Calculated properties

With PET-OMAD-S (machine-learned potential), we obtain for Pd3 W1 (#139) ([110] axis strained by +2%, remaining dimensions unchanged) a lowest ω_opt(Γ) (< 0 if imaginary) of 108.8 cm^-1.
Calculations on Cl1 Na3 O4 Te1 (#215) with DFT-PBEsol (remark: doubtful: two programs disagree under PBEsol) yield a me* of 0.52 m0.